{"compound": "amorphous indium gallium zinc oxide with an atomic ratio of In:Ga:Zn = 2:1:3", "system": "in the absence of defects", "method": "LAK ΔSCF on r²SCAN geometries", "remark": "such values missed their lab check; a learned potential made the glass", "change in the average core-level binding-energy difference O 1s minus In 3d from crystalline In₂O₃, maximum among 7 quenched samples [eV]": 0.12, "1σ scatter of the shift in mean BE(O 1s) − mean BE(In 3d) over 7 quenched structures [eV]": 0.07, "sample-minus-crystalline ZnO shift in the mean O 1s − Zn 2p binding-energy difference, averaged over 7 quenched samples [eV]": -0.39, "Δ⟨BE(O 1s) − BE(Zn 2p)⟩ vs crystalline ZnO, min over 7 quenched samples [eV]": -0.51, "change in the average core-level binding-energy difference O 1s minus Zn 2p from crystalline ZnO, maximum among 7 quenched samples [eV]": -0.30, "1σ scatter of the shift in mean BE(O 1s) − mean BE(Zn 2p) over 7 quenched structures [eV]": 0.08}
{"compound": "amorphous oxide of In and Ga in the atomic ratio 1:2", "system": "in the absence of defects", "method": "r²SCAN ΔSCF", "remark": "such values missed their lab check; a learned potential made the glass", "change in the average core-level binding-energy difference O 1s minus In 3d from crystalline In₂O₃, maximum among 8 quenched samples [eV]": 0.31, "1σ scatter of the shift in mean BE(O 1s) − mean BE(In 3d) over 8 quenched structures [eV]": 0.09}
{"compound": "amorphous indium gallium zinc oxide with an atomic ratio of In:Ga:Zn = 1:3:6", "system": "pristine structure from quench run 5", "method": "r²SCAN ΔSCF", "remark": "such values missed their lab check; a learned potential made the glass", "Δ[EB(O 1s) − EB(In 3d)] (mean binding energies, relative to crystalline In₂O₃) [eV]": 0.25, "shift in mean XPS binding energy difference (O 1s − Ga 2p), referenced to crystalline β-phase Ga₂O₃ [eV]": -0.28, "Δ[EB(O 1s) − EB(Zn 2p)] (mean binding energies, relative to crystalline ZnO) [eV]": -0.30}
{"compound": "amorphous In-Ga-Zn oxide (In:Ga:Zn = 10:1:1)", "system": "defect-free, quenched sample 6", "method": "HSE06 ΔSCF on r²SCAN geometries", "remark": "such values missed their lab check; a learned potential made the glass", "Δ[EB(O 1s) − EB(In 3d)] (mean binding energies, relative to crystalline In₂O₃) [eV]": -0.07, "shift in mean XPS binding energy difference (O 1s − Ga 2p), referenced to crystalline β-phase Ga₂O₃ [eV]": -0.54, "Δ[EB(O 1s) − EB(Zn 2p)] (mean binding energies, relative to crystalline ZnO) [eV]": -0.44}